Relaxed structures from a DFT study of interstitial H near the interface of SiO2 on Si0.75Ge0.25(110) strained to Si

They can include metastable forms and reference structures, such as a clean host or a free molecule. Learned potentials proposed many of the starting structures, and made any amorphous part.

A periodic cell (Ge24H7O73Si128, charge -1), relaxed in r2SCAN:
232
Lattice="10.8886 0 0 0 11.5491 0 -0.1192 0.8476 31.2664" pbc="T T T"
Si 1.497 0.327 0.612
Si 7.935 2.161 0.632
Si 1.503 4.09 0.556
Si 7.969 6.079 0.644
Si 1.462 7.902 0.639
Si 2.854 6.032 0.686
Si 2.727 9.884 0.691
Si 6.633 0.216 0.843
Si 2.902 2.205 0.777
Si 6.687 4.134 0.836
Si 6.72 8.042 0.834
Si 8.085 9.943 0.801
Si 9.499 2.197 2.447
Si 0.01 0.302 2.493
Si 0.021 4.115 2.454
Si 9.506 6.022 2.458
Ge 0.023 7.95 2.56
Si 9.547 9.924 2.612
Si 4.028 6.048 2.709
Si 3.989 9.905 2.679
Si 5.352 0.243 2.77
Si 4.053 2.178 2.782
Ge 5.403 4.122 2.803
Ge 5.394 7.996 2.767
Si 1.246 0.269 4.527
Si 8.163 2.187 4.452
Si 1.294 4.152 4.478
Si 8.208 6.04 4.477
Si 6.791 0.282 4.601
Ge 2.623 2.194 4.637
Si 6.863 4.126 4.644
Si 2.672 6.041 4.597
Si 1.308 7.94 4.598
Si 6.831 7.942 4.631
Ge 2.649 9.9 4.622
Ge 8.193 9.899 4.588
Si 9.51 6.082 6.444
Si 5.466 0.249 6.542
Si 10.86 0.241 6.489
Ge 9.471 2.162 6.462
Ge -0.015 4.141 6.473
Si 5.48 4.14 6.541
Si 4.088 6.038 6.492
Si -0.014 7.974 6.536
Si 5.443 7.967 6.517
Si 4.089 9.892 6.544
Ge 4.09 2.202 6.576
Si 9.525 9.883 6.559
Ge 1.357 0.261 8.448
Si 8.133 2.179 8.45
Ge 8.14 6.058 8.397
Si 6.764 8.001 8.444
Si 6.807 0.251 8.465
Si 2.714 2.213 8.511
Si 1.342 4.096 8.453
Si 6.794 4.099 8.471
Ge 2.721 6.038 8.459
Si 1.347 7.988 8.465
Si 2.747 9.867 8.485
Si 8.163 9.888 8.468
Si 4.052 2.191 10.425
Si 9.5 2.174 10.373
Si -0.002 4.074 10.379
Ge 5.442 4.121 10.434
Si 4.095 6.079 10.4
Ge 9.552 6.052 10.38
Si 0.024 8.015 10.418
Si 5.456 7.973 10.374
Si 4.056 9.844 10.441
Si 9.523 9.902 10.392
Si -0.016 11.815 10.415
Ge 5.424 11.797 10.416
Si 2.731 2.173 12.346
Si 8.151 2.18 12.307
Si 1.369 4.069 12.29
Ge 2.688 6.054 12.322
Si 6.743 7.986 12.342
Si 1.382 11.814 12.321
Si 6.811 4.088 12.384
Ge 8.15 6.055 12.369
Si 1.324 8.017 12.395
Si 2.723 9.897 12.393
Ge 8.17 9.886 12.362
Si 6.795 11.825 12.37
Ge 9.559 2.175 14.226
Si 0.072 4.086 14.228
Si 5.394 8.031 14.239
Si 4.075 2.165 14.282
Si 5.441 4.068 14.301
Si 9.605 5.986 14.257
Ge 4.102 6.054 14.313
Si -0.028 7.953 14.335
Ge 0.051 11.73 14.298
Si 5.43 11.814 14.293
Si 9.471 9.821 14.367
Si 4.027 9.921 14.379
Si 7.413 8.044 15.308
Si 1.474 4.081 16.127
Ge 8.163 5.979 16.13
Si 2.794 2.152 16.248
Ge 8.2 2.183 16.234
Si 6.757 4.086 16.238
Si 6.736 11.831 16.247
Si 2.732 6.023 16.253
Ge 1.323 7.97 16.334
Si 8.124 9.989 16.27
Si 1.353 11.845 16.323
Si 2.717 9.926 16.389
H 6.208 8.201 17.54
Si 0.182 4.189 18.036
Si 9.533 5.95 18.024
Si 9.648 2.33 18.149
Si 4.132 2.181 18.199
Si 5.464 4.113 18.209
Si 4.021 5.965 18.194
Si 10.677 7.982 18.217
Si 9.408 9.971 18.188
Si 5.447 11.779 18.217
Si -0.053 11.823 18.259
Si 3.945 9.997 18.442
Si 5.162 7.954 18.563
O 8.603 5.532 19.334
H 3.201 2.2 19.371
O 8.637 2.774 19.383
O 1.003 4.313 19.485
O 6.452 11.702 19.529
O 6.393 4.123 19.586
O 3.098 5.909 19.563
O 8.549 10.066 19.608
O 0.784 11.635 19.676
O 3.067 10.362 19.802
Si 7.973 4.156 19.914
O 5.935 7.59 19.984
Si 1.876 5.313 20.417
Si 0.261 7.925 20.501
Si 7.432 10.839 20.473
Si 1.701 10.686 20.614
O 1.007 6.554 20.986
O 1.027 9.27 21.007
H 9.824 7.93 21.149
O 6.646 9.714 21.337
Si 6.021 8.227 21.443
O 8.281 4.179 21.481
O 8.081 11.888 21.523
O 2.434 4.493 21.688
O 1.897 11.467 22.012
O 4.544 8.37 22.103
O 6.856 7.244 22.444
O 3.095 2.102 22.626
O 4.917 4.013 22.564
Si 3.326 3.7 22.743
Si 8.704 4.657 22.94
Si 7.684 0.872 22.993
O 6.59 2.054 22.962
O 9.13 6.227 23.036
Si 2.054 1.002 23.193
O 9.949 3.791 23.476
O 0.689 1.75 23.641
Si 6.063 3.447 23.574
Si 8.037 7.31 23.557
Si 4.381 8.422 23.706
O 8.351 8.905 23.727
O 9.009 1.341 23.763
O 7.342 4.413 23.808
O 6.997 11.228 23.811
O 3.102 9.3 24.104
Si 10.19 2.348 24.175
O 2.923 4.085 24.278
O 4.111 6.915 24.259
O 5.744 9.036 24.353
Si 7.18 9.784 24.465
O 2.629 11.82 24.526
O 5.334 3.289 25.025
H 0.283 9.295 24.989
O 0.713 10.153 24.986
O 7.782 6.864 25.109
Si 2.318 10.327 25.077
Si 3.894 3.819 25.555
O 10.115 2.561 25.788
Si 3.588 6.711 25.78
O 1.98 6.934 25.866
O 7.567 10.013 26.018
O 10.272 7.179 26.124
O 4.009 5.247 26.325
Si 8.798 6.495 26.315
O 9.065 4.902 26.361
O 3.27 2.698 26.519
H 6.552 0.753 26.557
O 4.31 7.87 26.631
O 2.845 10.095 26.599
Si 0.781 7.042 26.939
Si 9.453 3.451 26.963
Si 6.722 10.94 27.061
O 5.298 10.255 27.296
Si 4.03 9.292 27.352
O 8.115 2.805 27.618
O 8.149 7.069 27.67
O 1.376 1.326 27.778
Si 2.65 2.3 27.942
O 0.828 5.779 27.918
O 0.996 8.328 27.88
O 10.466 3.581 28.223
O 7.471 10.953 28.492
O 9.87 12.063 28.545
O 2.169 3.653 28.701
O 9.673 9.463 28.701
O 3.733 1.5 28.844
Si 0.776 4.466 28.836
O 7.381 4.962 28.915
O 3.801 8.87 28.901
Si 7.444 3.363 28.986
Si 7.419 6.56 29.01
Si 0.545 12.148 28.954
O 5.919 2.857 29.065
O 5.907 7.147 29.079
Si 0.346 9.206 29.054
O 1.107 10.636 29.123
Si 8.939 10.853 29.104
Si 4.797 2.078 29.916
Si 4.758 7.981 29.869
O 8.302 2.914 30.298
O 8.314 6.986 30.302
O 0.677 1.359 30.379
O 0.539 4.854 30.385
O 0.47 8.526 30.512
O 3.802 6.956 30.68
O 8.898 10.93 30.711
O 5.519 0.916 30.774
O 5.527 9.008 30.847
H 3.553 10.752 30.818
O 3.995 3.069 30.909
H 5.607 5.03 30.974

A periodic cell (Ge24H7O73Si128, charge +1), relaxed in r2SCAN:
232
Lattice="10.8886 0 0 0 11.5491 0 -0.1192 0.8476 31.2664" pbc="T T T"
Si 1.512 4.107 0.545
Si 1.489 0.331 0.605
Si 7.928 2.168 0.627
Si 7.964 6.085 0.632
Si 1.463 7.909 0.643
Si 2.863 6.048 0.671
Si 2.724 9.891 0.685
Si 6.632 0.22 0.841
Si 2.896 2.21 0.764
Si 6.679 4.141 0.828
Si 6.712 8.044 0.836
Si 8.075 9.942 0.796
Si 9.494 2.209 2.443
Si 0.016 4.127 2.447
Si 0.001 0.31 2.491
Si 9.495 6.031 2.458
Ge 0.013 7.958 2.559
Si 9.539 9.931 2.611
Si 4.028 6.057 2.703
Si 3.986 9.912 2.673
Si 5.345 0.253 2.769
Si 4.044 2.186 2.777
Ge 5.396 4.129 2.798
Ge 5.392 8.003 2.784
Si 8.155 2.199 4.448
Si 1.234 0.276 4.525
Si 1.282 4.164 4.477
Si 8.195 6.048 4.479
Si 6.782 0.295 4.602
Ge 2.607 2.203 4.63
Si 6.852 4.134 4.643
Si 2.662 6.052 4.589
Si 1.295 7.949 4.594
Ge 2.638 9.907 4.611
Ge 8.179 9.909 4.588
Si 6.822 7.951 4.658
Si 9.492 6.09 6.447
Si 10.841 0.249 6.488
Si 5.451 0.262 6.541
Ge 9.461 2.175 6.461
Si 5.462 4.147 6.536
Ge 10.862 4.154 6.477
Si 4.076 6.046 6.487
Si 10.854 7.983 6.53
Si 4.077 9.903 6.531
Ge 4.07 2.211 6.573
Si 5.427 7.975 6.553
Si 9.505 9.893 6.564
Ge 1.337 0.272 8.445
Si 8.118 2.194 8.446
Ge 8.114 6.064 8.399
Si 6.785 0.27 8.47
Si 2.693 2.224 8.511
Si 1.327 4.11 8.461
Si 6.766 4.105 8.472
Ge 2.709 6.052 8.452
Si 1.331 7.998 8.452
Si 6.743 8.008 8.507
Si 2.727 9.878 8.46
Si 8.137 9.901 8.48
Si 4.002 2.204 10.444
Si 9.48 2.193 10.372
Si -0.02 4.089 10.39
Ge 5.405 4.125 10.436
Si 4.068 6.087 10.408
Ge 9.532 6.063 10.372
Si 0.005 8.018 10.402
Si 4.034 9.865 10.415
Si 9.506 9.903 10.394
Ge 5.398 11.821 10.424
Si 10.843 11.825 10.408
Si 5.422 7.987 10.461
Si 8.123 2.199 12.3
Si 1.307 4.104 12.336
Ge 2.669 6.063 12.331
Si 2.685 9.901 12.338
Si 1.335 11.816 12.326
Si 2.672 2.194 12.375
Si 6.767 4.096 12.39
Ge 8.12 6.05 12.354
Si 1.295 8.015 12.376
Si 6.738 7.994 12.422
Ge 8.152 9.903 12.366
Si 6.769 11.84 12.382
Ge 9.497 2.233 14.243
Si 4.05 2.183 14.284
Si 5.428 4.075 14.321
Si 0.006 4.155 14.289
Si 9.503 6.049 14.281
Ge 4.094 6.063 14.309
Si 10.822 7.969 14.306
Si 4.048 9.922 14.274
Ge -0.013 11.791 14.303
Si 5.415 11.843 14.308
Si 5.423 8.023 14.39
Si 9.467 9.867 14.36
Si 2.48 9.932 16.033
Si 1.451 4.109 16.157
Ge 8.079 6.052 16.192
Si 6.749 11.825 16.249
Si 2.791 2.187 16.251
Ge 8.201 2.194 16.281
Si 6.732 4.093 16.267
Si 2.742 6.037 16.252
Ge 1.244 7.917 16.33
Si 8.083 9.914 16.266
Si 1.3 11.921 16.314
Si 6.698 8.025 16.393
H 3.422 9.802 17.348
Si 0.191 4.193 18.081
Si 9.515 5.937 18.051
Si 4.097 2.204 18.228
Si 9.664 2.328 18.203
Si 5.445 4.122 18.246
Si 4.015 5.995 18.218
Si 9.419 9.969 18.174
Si 10.662 7.972 18.26
Si -0.029 11.808 18.276
Si 5.517 11.883 18.253
Si 5.368 7.877 18.428
Si 4.245 9.983 18.717
H 3.175 2.175 19.403
O 8.634 2.765 19.414
O 8.593 5.513 19.352
O 1.044 4.331 19.499
O 6.54 11.832 19.543
O 6.386 4.11 19.603
O 3.071 6.012 19.559
O 8.55 10.103 19.572
O 0.929 11.551 19.592
O 6.187 7.581 19.836
O 3.193 10.282 19.908
Si 7.965 4.144 19.958
Si 1.905 5.334 20.448
Si 0.275 7.915 20.547
Si 7.468 10.884 20.479
Si 1.77 10.652 20.644
O 0.993 6.536 21.028
O 1.086 9.243 21.009
H 9.832 7.966 21.178
O 6.608 9.735 21.232
Si 6.152 8.178 21.344
O 8.274 4.174 21.512
O 8.143 11.871 21.555
O 2.531 4.51 21.668
O 4.663 8.199 21.993
O 1.911 11.486 21.994
O 7.046 7.238 22.317
O 3.119 2.101 22.59
O 4.982 3.978 22.574
Si 3.386 3.69 22.745
Si 7.738 0.836 23.041
O 6.665 2.035 23.007
Si 8.742 4.623 22.975
O 9.226 6.177 23.05
Si 2.1 1.003 23.199
O 9.971 3.715 23.459
Si 8.148 7.301 23.522
Si 6.111 3.424 23.614
Si 4.467 8.337 23.605
O 0.741 1.728 23.681
O 8.447 8.9 23.679
O 9.071 1.258 23.818
O 7.382 4.404 23.847
O 7.016 11.173 23.792
O 3.232 9.296 23.954
Si 10.23 2.302 24.213
O 4.133 6.867 24.213
O 5.846 8.924 24.236
O 2.959 4.065 24.268
Si 7.242 9.726 24.433
O 2.714 11.78 24.482
O 0.805 10.081 24.792
H 0.359 9.239 24.909
O 5.356 3.264 25.046
Si 2.401 10.261 24.965
O 7.846 6.879 25.071
Si 3.913 3.804 25.566
O 10.144 2.556 25.812
Si 3.635 6.704 25.754
O 2.033 6.973 25.856
O 7.594 9.941 25.992
O 10.315 7.179 26.118
O 9.094 4.904 26.342
O 4.029 5.239 26.314
Si 8.837 6.499 26.302
H 6.684 0.731 26.502
O 3.264 2.693 26.52
O 2.862 9.996 26.497
O 4.408 7.853 26.575
Si 0.828 7.045 26.931
Si 9.47 3.46 26.972
Si 6.766 10.913 27.013
O 5.298 10.302 27.185
Si 4.081 9.275 27.282
O 8.125 2.818 27.617
O 8.167 7.062 27.653
O 1.371 1.321 27.783
Si 2.65 2.288 27.947
O 0.889 5.761 27.879
O 1.023 8.315 27.895
O 10.472 3.599 28.237
O 7.47 10.89 28.467
O 9.861 12.044 28.542
O 2.179 3.636 28.721
O 9.685 9.442 28.7
O 3.738 1.49 28.843
Si 0.799 4.474 28.83
O 3.855 8.885 28.839
O 7.384 4.968 28.921
Si 7.449 3.369 28.984
Si 7.438 6.566 28.999
Si 0.535 12.14 28.954
O 5.925 2.856 29.065
O 5.933 7.165 29.081
Si 0.358 9.197 29.057
O 1.111 10.632 29.126
Si 8.936 10.825 29.094
Si 4.77 7.997 29.847
Si 4.802 2.074 29.911
O 8.303 2.92 30.3
O 8.328 6.991 30.299
O 0.657 1.351 30.382
O 0.557 4.89 30.374
O 0.473 8.526 30.521
O 3.788 6.985 30.649
O 8.879 10.913 30.703
O 5.523 0.914 30.775
H 3.552 10.755 30.815
O 4.001 3.061 30.913
O 5.508 9.015 30.861
H 5.586 5.038 30.978

A periodic cell (Ge24H7O73Si128, charge -1), relaxed in r2SCAN:
232
Lattice="10.8886 0 0 0 11.5491 0 -0.1192 0.8476 31.2664" pbc="T T T"
Si 1.505 4.1 0.542
Si 1.489 0.326 0.617
Si 7.928 2.162 0.635
Si 7.961 6.081 0.63
Si 1.458 7.903 0.647
Si 2.859 6.041 0.675
Si 2.721 9.885 0.704
Si 6.625 0.216 0.847
Si 2.895 2.205 0.771
Si 6.677 4.136 0.835
Si 6.707 8.04 0.838
Si 8.072 9.939 0.8
Si -0.002 0.303 2.502
Si 9.487 2.202 2.455
Si 0.013 4.12 2.45
Si 9.488 6.025 2.462
Ge 0.009 7.951 2.565
Si 9.532 9.925 2.618
Si 4.022 6.05 2.708
Si 3.981 9.906 2.693
Si 5.341 0.248 2.778
Si 4.038 2.182 2.786
Ge 5.396 4.124 2.809
Ge 5.391 7.997 2.789
Si 1.229 0.269 4.54
Si 8.152 2.192 4.466
Si 1.275 4.157 4.487
Si 8.192 6.042 4.494
Si 6.775 0.288 4.616
Ge 2.606 2.198 4.645
Si 2.659 6.045 4.597
Si 1.288 7.941 4.608
Ge 2.635 9.9 4.635
Ge 8.176 9.902 4.6
Si 6.847 4.127 4.66
Si 6.815 7.944 4.67
Si 10.842 0.242 6.509
Ge 9.454 2.166 6.482
Ge 10.858 4.147 6.493
Si 4.068 6.039 6.499
Si 9.484 6.084 6.468
Si 10.851 7.976 6.548
Si 5.446 0.254 6.559
Ge 4.064 2.205 6.594
Si 5.459 4.141 6.558
Si 5.423 7.967 6.57
Si 4.069 9.894 6.564
Si 9.501 9.887 6.58
Ge 8.113 6.056 8.429
Ge 1.33 0.262 8.474
Si 6.775 0.261 8.492
Si 2.689 2.216 8.536
Si 8.11 2.185 8.469
Si 1.32 4.102 8.481
Si 6.76 4.098 8.5
Ge 2.706 6.044 8.467
Si 1.323 7.989 8.478
Si 6.737 8 8.526
Si 2.724 9.868 8.503
Si 8.133 9.894 8.497
Si 9.47 2.181 10.397
Si -0.027 4.077 10.412
Si 4.059 6.08 10.424
Ge 9.526 6.054 10.411
Si 0.001 8.012 10.434
Si 9.496 9.893 10.416
Ge 5.389 11.809 10.448
Si 10.839 11.813 10.442
Si 4 2.199 10.471
Ge 5.406 4.122 10.472
Si 5.418 7.978 10.481
Si 4.022 9.854 10.472
Si 8.114 2.184 12.329
Si 1.31 4.1 12.347
Ge 2.672 6.059 12.349
Si 2.67 2.184 12.402
Si 6.758 4.084 12.442
Ge 8.115 6.042 12.399
Si 1.296 8.008 12.405
Si 6.722 7.982 12.447
Si 2.695 9.891 12.422
Ge 8.141 9.891 12.388
Si 1.339 11.799 12.357
Si 6.757 11.826 12.407
Si 4.052 2.169 14.313
Ge 9.511 2.203 14.254
Si -0.006 4.138 14.29
Si 9.517 6.051 14.32
Si -0.051 7.977 14.347
Ge 0.012 11.773 14.345
Si 5.407 11.817 14.339
Si 5.408 4.079 14.374
Ge 4.061 6.06 14.358
Si 5.408 8.012 14.412
Si 4.023 9.906 14.397
Si 9.472 9.865 14.373
Si 1.432 4.095 16.15
Ge 8.07 6.048 16.214
Si 2.767 2.165 16.269
Ge 8.187 2.222 16.267
Si 6.694 4.118 16.339
Si 2.687 6.031 16.276
Si 8.065 9.89 16.252
Si 1.355 11.836 16.333
Si 6.772 11.829 16.257
Ge 1.267 7.956 16.362
Si 6.673 7.997 16.405
Si 2.697 9.9 16.385
H 5.182 5.936 16.639
Si 0.192 4.182 18.085
Si 9.505 5.914 18.071
Si 4.15 5.959 18.076
Si 4.096 2.14 18.229
Si 9.673 2.307 18.167
Si 9.4 9.964 18.162
Si 5.443 11.775 18.197
Si 5.447 4.05 18.334
Si 10.641 7.965 18.26
Si -0.036 11.799 18.255
Si 5.294 7.936 18.377
Si 4.006 9.952 18.384
O 8.547 5.455 19.346
H 3.148 2.084 19.384
O 8.642 2.701 19.398
O 1.067 4.331 19.489
O 3.151 5.98 19.477
O 6.41 11.725 19.542
O 8.517 10.112 19.558
O 0.848 11.582 19.634
O 6.38 3.989 19.712
O 6.133 7.707 19.808
O 3.132 10.284 19.765
Si 7.972 4.067 19.96
Si 1.984 5.356 20.366
Si 0.313 7.919 20.523
Si 7.421 10.871 20.46
Si 1.778 10.655 20.582
O 1.076 6.555 20.983
O 1.086 9.262 21.021
H 9.889 7.929 21.202
Si 6.125 8.212 21.329
O 6.671 9.736 21.344
O 8.361 4.093 21.51
O 8.09 11.912 21.506
O 2.556 4.529 21.637
O 4.641 8.242 22.001
O 1.978 11.477 21.957
O 6.988 7.227 22.313
O 3.136 2.119 22.59
O 4.991 4.006 22.582
Si 3.392 3.714 22.714
Si 7.729 0.854 22.999
O 6.624 2.022 23.023
Si 8.774 4.608 22.957
O 9.206 6.177 23.024
Si 2.122 0.997 23.155
O 10.026 3.761 23.503
Si 8.11 7.281 23.492
Si 6.115 3.433 23.607
Si 4.461 8.355 23.603
O 9.071 1.312 23.748
O 0.752 1.708 23.657
O 8.436 8.872 23.681
O 7.411 4.38 23.829
O 7.07 11.188 23.807
O 3.207 9.282 23.984
Si 10.251 2.31 24.185
O 2.961 4.082 24.249
O 4.144 6.88 24.217
O 5.826 8.959 24.255
Si 7.247 9.727 24.419
O 2.723 11.792 24.467
H 0.407 9.236 24.657
O 0.8 10.09 24.843
Si 2.402 10.284 24.967
O 5.366 3.298 25.052
O 7.823 6.85 25.052
Si 3.909 3.819 25.544
Si 3.619 6.712 25.742
O 10.141 2.527 25.8
O 2.013 6.974 25.836
O 7.596 9.927 25.988
O 10.293 7.159 26.112
O 9.079 4.885 26.34
O 4.006 5.248 26.313
Si 8.815 6.479 26.28
O 3.265 2.702 26.504
O 2.874 10.041 26.507
H 6.669 12.265 26.487
O 4.374 7.856 26.587
Si 0.811 7.047 26.912
Si 9.473 3.44 26.955
Si 6.772 10.9 27.003
O 5.314 10.28 27.216
Si 4.071 9.283 27.287
O 8.135 2.802 27.625
O 8.148 7.046 27.637
O 1.382 1.322 27.781
Si 2.658 2.296 27.931
O 0.886 5.769 27.875
O 1.012 8.316 27.88
O 10.482 3.594 28.216
O 7.484 10.906 28.456
O 9.874 12.046 28.547
O 2.184 3.642 28.707
O 9.687 9.445 28.706
O 3.747 1.497 28.829
Si 0.802 4.476 28.816
O 3.842 8.887 28.846
O 7.383 4.96 28.921
Si 7.458 3.361 28.988
Si 7.428 6.56 28.991
Si 0.363 9.195 29.049
Si 0.55 12.138 28.953
O 5.934 2.85 29.073
O 5.92 7.155 29.076
O 1.12 10.628 29.118
Si 8.941 10.832 29.095
Si 4.761 7.994 29.845
Si 4.802 2.072 29.911
O 8.31 2.918 30.307
O 8.317 6.989 30.29
O 0.672 1.345 30.383
O 0.558 4.881 30.363
O 0.482 8.523 30.513
O 3.783 6.981 30.649
O 8.874 10.919 30.703
O 5.516 0.909 30.776
H 3.547 10.751 30.831
O 3.994 3.055 30.91
O 5.509 9.008 30.856
H 5.586 5.03 30.982

A periodic cell (Ge24H7O73Si128, charge -1), relaxed in r2SCAN:
232
Lattice="10.8886 0 0 0 11.5491 0 -0.1192 0.8476 31.2664" pbc="T T T"
Si 1.504 4.107 0.542
Si 1.493 0.33 0.614
Si 7.935 2.171 0.636
Si 7.973 6.092 0.623
Si 1.466 7.91 0.647
Si 2.863 6.045 0.679
Si 2.731 9.891 0.699
Si 6.632 0.226 0.849
Si 2.893 2.214 0.775
Si 6.689 4.147 0.834
Si 6.714 8.046 0.838
Si 8.077 9.947 0.799
Si 0.009 0.309 2.502
Si 9.5 2.209 2.452
Si 0.022 4.129 2.453
Si 9.499 6.033 2.458
Ge 0.022 7.958 2.566
Si 9.543 9.931 2.614
Si 4.031 6.055 2.71
Si 3.993 9.911 2.688
Si 5.351 0.255 2.778
Si 4.047 2.189 2.784
Ge 5.407 4.131 2.807
Ge 5.401 8.001 2.789
Si 1.246 0.275 4.538
Si 8.168 2.198 4.462
Si 1.291 4.164 4.486
Si 8.208 6.048 4.489
Si 6.791 0.294 4.611
Ge 2.621 2.204 4.645
Si 2.675 6.051 4.603
Si 1.306 7.948 4.607
Ge 2.652 9.906 4.631
Ge 8.192 9.908 4.597
Si 6.862 4.133 4.655
Si 6.83 7.95 4.667
Si 10.862 0.247 6.507
Ge 9.475 2.172 6.476
Ge -0.011 4.153 6.491
Si 4.089 6.045 6.505
Si 9.504 6.09 6.462
Si -0.017 7.982 6.547
Si 5.468 0.259 6.556
Ge 4.085 2.21 6.591
Si 5.48 4.147 6.554
Si 5.444 7.973 6.567
Si 4.09 9.9 6.558
Si 9.521 9.892 6.575
Ge 8.137 6.063 8.423
Ge 1.355 0.266 8.47
Si 6.803 0.265 8.485
Si 2.713 2.22 8.532
Si 8.137 2.19 8.465
Si 1.346 4.108 8.476
Si 6.786 4.104 8.492
Ge 2.729 6.051 8.477
Si 1.348 7.996 8.475
Si 6.759 8.006 8.521
Si 2.751 9.873 8.498
Si 8.159 9.897 8.495
Si 9.504 2.187 10.389
Si 0.004 4.086 10.406
Si 4.089 6.085 10.434
Ge 9.557 6.062 10.401
Si 0.035 8.018 10.435
Si 9.526 9.897 10.414
Si -0.019 11.817 10.441
Ge 5.421 11.809 10.44
Si 4.03 2.198 10.462
Ge 5.431 4.125 10.459
Si 5.447 7.985 10.478
Si 4.048 9.858 10.467
Si 8.144 2.188 12.313
Si 1.347 4.097 12.342
Si 2.701 2.182 12.391
Si 6.798 4.092 12.413
Ge 2.704 6.064 12.369
Ge 8.15 6.054 12.389
Si 1.335 8.021 12.409
Si 6.747 7.986 12.445
Si 2.737 9.901 12.428
Ge 8.175 9.887 12.387
Si 1.364 11.8 12.361
Si 6.793 11.827 12.396
Ge 9.535 2.204 14.239
Si 4.075 2.166 14.306
Si 0.032 4.133 14.281
Si 5.441 4.072 14.335
Si 9.572 6.051 14.297
Si 5.43 11.814 14.312
Ge 4.125 6.075 14.356
Si 0.004 7.977 14.359
Si 5.462 8.038 14.432
Si 4.039 9.915 14.418
Si 9.511 9.859 14.369
Ge 0.036 11.776 14.35
Si 1.472 4.071 16.138
Ge 8.131 6.051 16.184
Si 6.78 11.81 16.234
Si 2.776 2.134 16.253
Ge 8.216 2.178 16.257
Si 6.778 4.091 16.26
Si 2.733 6.006 16.277
Si 8.104 9.887 16.252
Si 1.377 11.79 16.335
Ge 1.335 7.955 16.375
Si 6.736 7.992 16.423
Si 2.785 9.86 16.465
H 4.344 8.483 16.795
Si 0.204 4.172 18.057
Si 9.545 5.922 18.054
Si 4.146 2.175 18.181
Si 9.678 2.307 18.167
Si 5.458 4.114 18.218
Si 4.054 5.992 18.198
Si 10.675 7.963 18.244
Si 9.425 9.962 18.169
Si 5.468 11.781 18.177
Si 5.208 8.004 18.267
Si -0.021 11.803 18.255
Si 3.965 10.009 18.498
H 3.23 2.165 19.363
O 8.634 2.737 19.377
O 8.616 5.489 19.355
O 1.062 4.312 19.478
O 6.469 11.733 19.496
O 6.393 4.094 19.592
O 3.146 5.935 19.578
O 8.545 10.084 19.568
O 0.845 11.586 19.645
O 6.02 7.664 19.767
Si 7.972 4.114 19.922
O 3.239 10.534 19.913
Si 1.925 5.317 20.415
Si 7.425 10.846 20.441
Si 0.34 7.938 20.508
Si 1.794 10.71 20.622
O 1.214 9.236 20.945
O 1.033 6.539 20.989
H 9.935 8.027 21.216
Si 6.061 8.193 21.273
O 6.631 9.716 21.287
O 8.285 4.108 21.488
O 8.081 11.883 21.503
O 2.471 4.487 21.683
O 4.593 8.257 21.992
O 1.834 11.481 22.036
O 6.932 7.231 22.29
O 3.107 2.088 22.623
O 4.941 3.99 22.568
Si 3.349 3.684 22.739
Si 8.717 4.626 22.931
Si 7.705 0.851 22.982
O 6.612 2.033 22.988
O 9.158 6.192 22.984
Si 2.063 1.003 23.211
O 9.961 3.771 23.484
Si 8.062 7.295 23.459
Si 6.082 3.43 23.585
Si 4.428 8.366 23.592
O 8.39 8.885 23.645
O 9.042 1.31 23.742
O 0.722 1.761 23.703
O 7.358 4.403 23.81
O 7.023 11.199 23.794
O 3.174 9.29 23.99
Si 10.197 2.332 24.188
O 4.12 6.888 24.212
O 2.936 4.069 24.271
O 5.789 8.969 24.252
Si 7.21 9.736 24.399
O 2.664 11.792 24.517
H 0.373 9.206 24.711
O 0.765 10.064 24.883
O 5.346 3.282 25.035
O 7.812 6.868 25.032
Si 2.366 10.271 24.992
Si 3.903 3.814 25.553
Si 3.611 6.713 25.741
O 10.091 2.547 25.799
O 2.005 6.968 25.842
O 7.578 9.935 25.966
O 10.284 7.168 26.106
O 9.052 4.904 26.34
O 4.01 5.249 26.308
Si 8.798 6.5 26.265
H 6.654 0.72 26.488
O 3.272 2.702 26.525
O 2.856 10.027 26.524
O 4.367 7.851 26.593
Si 0.799 7.048 26.913
Si 9.443 3.461 26.959
Si 6.76 10.901 26.993
O 5.303 10.28 27.212
Si 4.064 9.278 27.293
O 8.109 2.816 27.626
O 8.131 7.066 27.623
O 1.374 1.325 27.784
Si 2.649 2.298 27.944
O 0.867 5.769 27.875
O 1.005 8.313 27.885
O 10.459 3.603 28.217
O 7.48 10.899 28.443
O 9.867 12.048 28.543
O 2.165 3.644 28.714
O 9.683 9.445 28.707
O 3.734 1.502 28.85
Si 0.783 4.479 28.819
O 7.385 4.976 28.924
O 3.84 8.889 28.854
Si 7.444 3.377 28.992
Si 7.429 6.575 28.985
Si 0.541 12.14 28.954
O 5.918 2.873 29.078
O 5.92 7.165 29.078
Si 0.358 9.197 29.052
O 1.114 10.63 29.119
Si 8.935 10.832 29.088
Si 4.797 2.083 29.919
Si 4.763 8 29.851
O 8.302 2.925 30.304
O 8.322 7.006 30.281
O 0.665 1.345 30.385
O 0.547 4.886 30.368
O 0.481 8.529 30.518
O 3.79 6.982 30.656
O 8.867 10.925 30.695
O 5.522 0.924 30.779
H 3.554 10.758 30.824
O 3.995 3.07 30.917
O 5.511 9.016 30.86
H 5.596 5.037 30.983
